Calculated properties

We ran r2SCAN+rVV10 on realgar (arsenic monosulfide) and found that its ΔH_f is -0.16 eV atom⁻¹. When it is measured, the formation enthalpy is -36.4 kJ/mol for AsS (realgar (α), 298 K).